Q: What does r2SCAN+rVV10 give for Hf in place of Zr at the 180° domain wall on (100) in polar orthorhombic (Pca21) ZrO2 (with the tetragonal pattern kept and the polar layers in register, charge 0, defect at (0, 0, 0) of the non-polar parent's cell, one defect per 51 Å² of wall)?
A: The minimum bond length at Hf in the minimum-energy configuration at the domain wall is 2.03 Å, the AIM charge of Hf (Bader partitioning) at its optimal site at the domain wall is 2.73 e, the shortest bond distance around Hf in the more stable domain is 2.03 Å and the net atomic charge of Hf from Bader analysis, preferred domain is 2.73 e.

Q: What does transition-state theory on HSE06-D3(BJ)//r2SCAN+rVV10 give for the reaction O-H* + Ru(tmm)(CO)3 → O-Ru(CO)3(tmm·H)* (Ru(tmm)(CO)3 = tricarbonyl(trimethylenemethane)ruthenium) at a full inhibitor layer of butanethiol (bound by BuSH + OH* → C4H9S* + H2O; 2.7 per nm²) on a-TiO2 with a surface OH coverage of 4.1 per nm² (1.46 nm² surface unit cell, gas-phase pressure of 10 Pa) (remark: not checked against measurements; a higher saddle may lie on the way; a surface atom is drawn up, over an unknown barrier; an unconfirmed saddle; one patch of a glass that a learned potential made; the product can fall back, so it assumes a further step that takes 1 s; with estimated vibrations)?
A: The common logarithm of the net per-site reaction rate in s⁻¹ at 150 °C, competition from other reactions ignored is -13.9, the common logarithm of the net per-site reaction rate in s⁻¹ at 250 °C, competition from other reactions ignored is -11.8 and the common logarithm of the net per-site reaction rate in s⁻¹ at 350 °C, competition from other reactions ignored is -11.9.

Q: What does r2SCAN ΔSCF on r2SCAN+rVV10 geometries give for a surface Mo atom (bonded to 2 O and 10 Mo, and to O of the adsorbate; 1.1 Å below the adsorbate-free surface's top heavy atom) beside intact adsorbed acetic acid on O(2×1)/Mo(110) with threefold-hollow adsorption at θ_O = 0.5 (coverage 0.89 × 10¹⁴ cm⁻²)?
A: The Mo 3d5/2 BE (vs. E_F, one-point calibration to experiment) is 228.41 eV, the Mo 3d5/2 relative binding energy (substrate line set to zero) is 0.51 eV, the Mo 3d5/2 core-level shift excluding final-state screening, relative to the same line of the substrate is 0.60 eV and the final-state relaxation term in BE(Mo 3d5/2) − BE(substrate Mo 3d5/2) is -0.09 eV.

Q: What does HSE06 on r2SCAN geometries give for an In atom (bonded to 6 O; to 5 O without the defect; 3.34 Å from the defect) at an O vacancy (charge +2; the missing O was bonded to 2 In and 2 Zn; nearest metals Zn at 2.3 Å, In at 2.5 Å, Zn at 3.1 Å, Ga at 3.3 Å and In at 3.3 Å) in amorphous InGaZnO4 of low density (5.24 g/cm³) (remark: such values missed their lab check, which had only other elements; a learned potential made the glass)?
A: The ¹¹⁵In quadrupole coupling C_Q (eQV_zz/h) is 327 MHz.

Q: What does LAK + Landauer transport give for an interstitial nitrogen impurity at a Σ5 [001](310) symmetric tilt boundary in RuAl (CsCl structure) (areal solute density 3.55 atoms/nm²) (remark: the same calculation in r2SCAN missed its lab check on pure metals' clean boundaries)?
A: The added area-specific resistance vs. the undoped boundary is 0.95 fΩ m², the resistance–area product (RA) is 3.51 fΩ m², the average probability of electron reflection is 82.0 % and the Landauer conductance per unit area is 0.2339 ×10¹⁵ S/m².

Task: estimate the r2SCAN+rVV10 result for wurtzite AlN doped with 16.7% B on the cation sites ((0001) layer under equibiaxial strain of -3%, one Al40B8N48 special quasi-random cell, domain-wall-free polarity inversion through the h-BN-like layered structure) (remark: this method missed its lab check; real films switch at far lower fields).
Answer: forward-switching intrinsic E_c, from the steepest gradient of the energy–polarization path 48.6 MV/cm and ideal coercive field from the steepest point of the switching energy profile, backward 48.3 MV/cm

Q: What does B2GP-PLYP-D3(BJ)//ωB97X-D3(BJ) give for gaseous NiF2 (name: nickel difluoride) (remark: not checked against measurements; spin-contaminated)?
A: The EA (vertical) is 2.06 eV, the electron affinity E(optimized neutral) − E(optimized anion) is 2.16 eV and the VDE of the anion is 2.37 eV.

Q: What does r2SCAN+rVV10 give for wurtzite GaN doped with 16.7% Sb on the cation sites (zero pressure, one Ga40Sb8N48 SQS)?
A: The volume per cation site is 24.15 Å^3, the c-to-a ratio is 1.615 and the average internal structural parameter u is 0.3717.